First-principles data

With r2SCAN on r2SCAN+rVV10 geometries, we obtain for a free-standing (101) slab of polar orthorhombic (Pca21) ZrO₂ with 8 cation layers (polar axis along c, 1 O replaced by NH on each surface per 37 Å² cell) (remark: not checked against measurements; it may have no barrier to the lower form; sensitive to the arrangement of H; only metastable) a vacuum level at the polarization's positive face minus that at its negative face of -1.61 eV.